Computed values

transition-state theory on r2SCAN+rVV10 predicts that an isolated Pt adatom on strained Ta(110) (in-plane ε$_{xx}$ = ε$_{yy}$ = −1.5%) (remark: not checked against measurements) has a hopping rate per path in the easiest direction at 25 °C of 15 s⁻¹, a hopping rate per path in the easiest direction at 100 °C of 2300 s⁻¹, a hopping rate per path in the easiest direction at 250 °C of 720000 s⁻¹ and a hopping rate per path in the easiest direction at 400 °C of 1.7e+07 s⁻¹.

transition-state theory on RPBE with r2SCAN+rVV10's prefactor gives a Rh adatom on Re(0001) (remark: the same calculation in r2SCAN+rVV10 missed its lab check on barriers) a hopping rate per path in the easiest direction at 25 °C of 4200 s⁻¹, a hopping rate per path in the easiest direction at 100 °C of 260000 s⁻¹, a hopping rate per path in the easiest direction at 250 °C of 2.9e+07 s⁻¹ and a hopping rate per path in the easiest direction at 400 °C of 3.9e+08 s⁻¹.

transition-state theory on r2SCAN+rVV10 with RPBE's prefactor predicts that a single Cu adatom on Ni(111) under 1.5% of biaxial tension (remark: not checked against measurements) has a hopping rate per path in the easiest direction at 25 °C of 4.7e+10 s⁻¹.

transition-state theory on r2SCAN+rVV10 gives Pd (isolated adatom) on HfO$_2$ (monoclinic, bare (-111) face) (remark: this method missed its lab check on barriers) a hopping rate per path in the easiest direction at 25 °C of 75 s⁻¹, a hopping rate per path in the easiest direction at 100 °C of 10000 s⁻¹, a hopping rate per path in the easiest direction at 250 °C of 2.9e+06 s⁻¹ and a hopping rate per path in the easiest direction at 400 °C of 6.7e+07 s⁻¹.

transition-state theory on r2SCAN+rVV10 gives a single Ir adatom on monolayer WS$_2$ under 3% of biaxial tension (remark: this method missed its lab check on barriers) a hopping rate per path in the easiest direction at 25 °C of 1.1e-07 s⁻¹, a hopping rate per path in the easiest direction at 100 °C of 0.0011 s⁻¹, a hopping rate per path in the easiest direction at 250 °C of 41 s⁻¹ and a hopping rate per path in the easiest direction at 400 °C of 14000 s⁻¹.

transition-state theory on r2SCAN+rVV10 predicts that an isolated W adatom on strained Cu(110) (in-plane ε$_{xx}$ = ε$_{yy}$ = −3%) (remark: not checked against measurements; the adatom is metastable, as it's lower once it enters or rearranges the surface; the adatom is partly embedded, or the surface buckles under it; the prefactor is assumed, and may be tenfold off) has a hopping rate per path in the easiest direction at 25 °C of 260000 s⁻¹, a hopping rate per path in the easiest direction at 100 °C of 7.9e+06 s⁻¹, a hopping rate per path in the easiest direction at 250 °C of 3.9e+08 s⁻¹ and a hopping rate per path in the easiest direction at 400 °C of 3.4e+09 s⁻¹.

transition-state theory on rev-vdW-DF2 with r2SCAN+rVV10's prefactor gives a single Pd adatom on clean NiSi(010) (Pnma setting with b as the shortest axis) (remark: the same calculation in r2SCAN+rVV10 missed its lab check on barriers; probably depends on the cell's size; the thin slab distorts; the surface is metastable, as it has a lower form) a hopping rate per path in the easiest direction at 25 °C of 13000 s⁻¹, a hopping rate per path in the easiest direction at 100 °C of 640000 s⁻¹, a hopping rate per path in the easiest direction at 250 °C of 5.4e+07 s⁻¹ and a hopping rate per path in the easiest direction at 400 °C of 6.4e+08 s⁻¹.

transition-state theory on PBEsol gives a Na adatom on Mo(100) (remark: the same calculation in r2SCAN+rVV10 missed its lab check on barriers; only a scale, as the barrier is under 3 kT) a hopping rate per path in the easiest direction at 250 °C of 1.4e+11 s⁻¹ and a hopping rate per path in the easiest direction at 400 °C of 2.4e+11 s⁻¹.

transition-state theory on RPBE with r2SCAN+rVV10's prefactor predicts that a single Cu adatom on two layers of pseudomorphic Ru on Pt(111) (remark: not checked against measurements; the added element's arrangement is assumed; only a scale, as the barrier is under 3 kT) has a hopping rate per path in the easiest direction at 250 °C of 2.6e+11 s⁻¹ and a hopping rate per path in the easiest direction at 400 °C of 4.3e+11 s⁻¹.

transition-state theory on r2SCAN+rVV10 predicts that a single Au adatom on W(110) under 3% of biaxial tension (remark: not checked against measurements) has a hopping rate per path in the easiest direction at 25 °C of 3.5e+07 s⁻¹, a hopping rate per path in the easiest direction at 100 °C of 2.8e+08 s⁻¹, a hopping rate per path in the easiest direction at 250 °C of 2.9e+09 s⁻¹ and a hopping rate per path in the easiest direction at 400 °C of 1.1e+10 s⁻¹.

transition-state theory on r2SCAN+rVV10 predicts that a single Sb adatom on Si(111), with one F on each top Si atom (remark: this method missed its lab check on barriers; the adatom is metastable, as it's lower once it enters or rearranges the surface; an idealized termination; the prefactor is assumed, and may be tenfold off; only a scale, as the barrier is under 3 kT) has a hopping rate per path in the easiest direction at 25 °C of 4e+12 s⁻¹, a hopping rate per path in the easiest direction at 100 °C of 5.5e+12 s⁻¹, a hopping rate per path in the easiest direction at 250 °C of 8.5e+12 s⁻¹ and a hopping rate per path in the easiest direction at 400 °C of 1.2e+13 s⁻¹.

transition-state theory on r2SCAN+rVV10 with rev-vdW-DF2's prefactor predicts that Hf/TiN(111) (Ti-terminated, clean), single adatom (remark: this method missed its lab check on barriers; the search for paths was incomplete; a saddle lies slightly off the traced path; the program warned about an electronic state; the slab's magnetism may be an artefact) has a hopping rate per path in the easiest direction at 25 °C of 7e+08 s⁻¹, a hopping rate per path in the easiest direction at 100 °C of 3.1e+09 s⁻¹, a hopping rate per path in the easiest direction at 250 °C of 1.7e+10 s⁻¹ and a hopping rate per path in the easiest direction at 400 °C of 4.3e+10 s⁻¹.

transition-state theory on RPBE with r2SCAN+rVV10's prefactor predicts that an isolated Ni adatom on strained Ir(111) (in-plane ε$_{xx}$ = ε$_{yy}$ = −1.5%) (remark: not checked against measurements) has a hopping rate per path in the easiest direction at 25 °C of 1.5e+09 s⁻¹, a hopping rate per path in the easiest direction at 100 °C of 6.7e+09 s⁻¹, a hopping rate per path in the easiest direction at 250 °C of 3.8e+10 s⁻¹ and a hopping rate per path in the easiest direction at 400 °C of 9.8e+10 s⁻¹.

transition-state theory on RPBE with r2SCAN+rVV10's prefactor predicts that a single Ni adatom on Nb(100) (remark: the same calculation in r2SCAN+rVV10 missed its lab check on barriers) has a hopping rate per path in the easiest direction at 25 °C of 6e-06 s⁻¹, a hopping rate per path in the easiest direction at 100 °C of 0.021 s⁻¹, a hopping rate per path in the easiest direction at 250 °C of 220 s⁻¹ and a hopping rate per path in the easiest direction at 400 °C of 37000 s⁻¹.

transition-state theory on RPBE with r2SCAN+rVV10's prefactor gives an isolated Ag adatom on strained Al(111) (in-plane ε$_{xx}$ = ε$_{yy}$ = −1.5%) (remark: not checked against measurements; only a scale, as the barrier is under 3 kT) a hopping rate per path in the easiest direction at 25 °C of 1.1e+11 s⁻¹, a hopping rate per path in the easiest direction at 100 °C of 1.8e+11 s⁻¹, a hopping rate per path in the easiest direction at 250 °C of 3.2e+11 s⁻¹ and a hopping rate per path in the easiest direction at 400 °C of 4.4e+11 s⁻¹.

transition-state theory on HSE06//r2SCAN+rVV10 with r2SCAN+rVV10's prefactor predicts that a single Ge adatom on 1L-MoTe$_2$ (remark: the same calculation in r2SCAN+rVV10 missed its lab check on barriers; functionals disagree on its spin; only a scale, as the barrier is under 3 kT) has a hopping rate per path in the easiest direction at 250 °C of 2.9e+10 s⁻¹ and a hopping rate per path in the easiest direction at 400 °C of 4.9e+10 s⁻¹.

transition-state theory on HSE06//r2SCAN+rVV10 with r2SCAN+rVV10's prefactor gives a single Zn adatom on Ge(100)-(2×1), with one H on each dimer atom (remark: the same calculation in r2SCAN+rVV10 missed its lab check on barriers; only a scale, as the barrier is under 3 kT) a hopping rate per path in the easiest direction at 25 °C of 8.9e+11 s⁻¹, a hopping rate per path in the easiest direction at 100 °C of 1.1e+12 s⁻¹, a hopping rate per path in the easiest direction at 250 °C of 1.4e+12 s⁻¹ and a hopping rate per path in the easiest direction at 400 °C of 1.6e+12 s⁻¹.

transition-state theory on RPBE with r2SCAN+rVV10's prefactor gives a single Al adatom on Ru(0001) under 3% of biaxial compression (remark: not checked against measurements; only a scale, as the barrier is under 3 kT) a hopping rate per path in the easiest direction at 250 °C of 2.4e+11 s⁻¹ and a hopping rate per path in the easiest direction at 400 °C of 4.3e+11 s⁻¹.

transition-state theory on rev-vdW-DF2 with r2SCAN+rVV10's prefactor predicts that a single Mg adatom on 1L-MoSe$_2$ (remark: the same calculation in r2SCAN+rVV10 missed its lab check on barriers; only a scale, as the barrier is under 3 kT) has a hopping rate per path in the easiest direction at 25 °C of 5.2e+11 s⁻¹, a hopping rate per path in the easiest direction at 100 °C of 7.9e+11 s⁻¹, a hopping rate per path in the easiest direction at 250 °C of 1.3e+12 s⁻¹ and a hopping rate per path in the easiest direction at 400 °C of 1.6e+12 s⁻¹.

transition-state theory on r2SCAN+rVV10 with PBEsol's prefactor gives an Y adatom on Rh(111) (remark: this method missed its lab check on barriers; the slab's magnetism may be an artefact) a hopping rate per path in the easiest direction at 25 °C of 1.7e+09 s⁻¹, a hopping rate per path in the easiest direction at 100 °C of 7e+09 s⁻¹, a hopping rate per path in the easiest direction at 250 °C of 3.4e+10 s⁻¹ and a hopping rate per path in the easiest direction at 400 °C of 8.2e+10 s⁻¹.

transition-state theory on RPBE with r2SCAN+rVV10's prefactor predicts that a single Mn adatom on bare WC(0001), ending in W (remark: the same calculation in r2SCAN+rVV10 missed its lab check on barriers; functionals disagree on its spin; only a scale, as the barrier is under 3 kT) has a hopping rate per path in the easiest direction at 250 °C of 1.1e+11 s⁻¹ and a hopping rate per path in the easiest direction at 400 °C of 1.9e+11 s⁻¹.

transition-state theory on RPBE with rev-vdW-DF2's prefactor gives an adsorbed Sb monomer on the clean (001) surface of beta-Mo$_2$N (remark: the same calculation in r2SCAN+rVV10 missed its lab check on barriers) a hopping rate per path in the easiest direction at 25 °C of 7.1e-16 s⁻¹, a hopping rate per path in the easiest direction at 100 °C of 2.7e-10 s⁻¹, a hopping rate per path in the easiest direction at 250 °C of 0.00062 s⁻¹ and a hopping rate per path in the easiest direction at 400 °C of 2.1 s⁻¹.

transition-state theory on RPBE with PBEsol's prefactor predicts that an Os adatom on Pd(111) (remark: the same calculation in r2SCAN+rVV10 missed its lab check on barriers; functionals disagree on its spin; the slab's magnetism may be an artefact) has a hopping rate per path in the easiest direction at 25 °C of 7.1e+10 s⁻¹.

transition-state theory on PBEsol gives a single Ti adatom on diamond(111), with one H on each top C atom (remark: the same calculation in r2SCAN+rVV10 missed its lab check on barriers; a barrier under about 0.01 eV isn't resolved; the prefactor is assumed, and may be tenfold off; only a scale, as the barrier is under 3 kT) a hopping rate per path in the easiest direction at 25 °C of 5.7e+12 s⁻¹, a hopping rate per path in the easiest direction at 100 °C of 7.3e+12 s⁻¹, a hopping rate per path in the easiest direction at 250 °C of 1e+13 s⁻¹ and a hopping rate per path in the easiest direction at 400 °C of 1.4e+13 s⁻¹.

transition-state theory on PBEsol with r2SCAN+rVV10's prefactor predicts that an Al monomer on bare GaAs(110) (remark: the same calculation in r2SCAN+rVV10 missed its lab check on barriers) has a hopping rate per path in the easiest direction at 25 °C of 1.9e+06 s⁻¹, a hopping rate per path in the easiest direction at 100 °C of 3.4e+07 s⁻¹, a hopping rate per path in the easiest direction at 250 °C of 9.2e+08 s⁻¹ and a hopping rate per path in the easiest direction at 400 °C of 5.7e+09 s⁻¹.

transition-state theory on r2SCAN+rVV10 gives a Ge adatom on Ag(100) (remark: this method missed its lab check on barriers) a hopping rate per path in the easiest direction at 25 °C of 0.31 s⁻¹, a hopping rate per path in the easiest direction at 100 °C of 130 s⁻¹, a hopping rate per path in the easiest direction at 250 °C of 120000 s⁻¹ and a hopping rate per path in the easiest direction at 400 °C of 5.5e+06 s⁻¹.

transition-state theory on HSE06//r2SCAN+rVV10 with r2SCAN+rVV10's prefactor predicts that a single Fe adatom on monolayer 1T-ZrS2 (remark: the same calculation in r2SCAN+rVV10 missed its lab check on barriers; the program warned about an electronic state; may depend on the cell and k-mesh; assumes that the spin changes freely along the path) has a hopping rate per path in the easiest direction at 25 °C of 0.042 s⁻¹, a hopping rate per path in the easiest direction at 100 °C of 29 s⁻¹, a hopping rate per path in the easiest direction at 250 °C of 51000 s⁻¹ and a hopping rate per path in the easiest direction at 400 °C of 3.2e+06 s⁻¹.

transition-state theory on r2SCAN+rVV10 gives a Rh adatom on Zn(0001) (remark: this method missed its lab check on barriers; the adatom is partly embedded, or the surface buckles under it; the prefactor is assumed, and may be tenfold off) a hopping rate per path in the easiest direction at 25 °C of 1.1e+06 s⁻¹, a hopping rate per path in the easiest direction at 100 °C of 3.2e+07 s⁻¹, a hopping rate per path in the easiest direction at 250 °C of 1.6e+09 s⁻¹ and a hopping rate per path in the easiest direction at 400 °C of 1.4e+10 s⁻¹.

transition-state theory on r2SCAN+rVV10 gives a Sb adatom on Mg(0001) (remark: this method missed its lab check on barriers; only a scale, as the barrier is under 3 kT) a hopping rate per path in the easiest direction at 250 °C of 1.6e+11 s⁻¹ and a hopping rate per path in the easiest direction at 400 °C of 2.7e+11 s⁻¹.

transition-state theory on RPBE with r2SCAN+rVV10's prefactor predicts that a single Zn adatom on Au(111) (remark: the same calculation in r2SCAN+rVV10 missed its lab check on barriers) has a hopping rate per path in the easiest direction at 25 °C of 9.4e+10 s⁻¹.

transition-state theory on rev-vdW-DF2 with r2SCAN+rVV10's prefactor gives an In monomer on bare AlN(10-10) (remark: the same calculation in r2SCAN+rVV10 missed its lab check on barriers) a hopping rate per path in the easiest direction at 25 °C of 4.3e+10 s⁻¹.

transition-state theory on rev-vdW-DF2 gives an individual osmium atom on otherwise adsorbate-free W$_2$N(001) with a tetragonal β-Mo$_2$N-type lattice (remark: the same calculation in r2SCAN+rVV10 missed its lab check on barriers; the adatom is metastable, as it's lower once it enters or rearranges the surface; the surface is metastable, as it has a lower form) a hopping rate per path in the easiest direction at 25 °C of 4.4e-13 s⁻¹, a hopping rate per path in the easiest direction at 100 °C of 3.5e-08 s⁻¹, a hopping rate per path in the easiest direction at 250 °C of 0.014 s⁻¹ and a hopping rate per path in the easiest direction at 400 °C of 17 s⁻¹.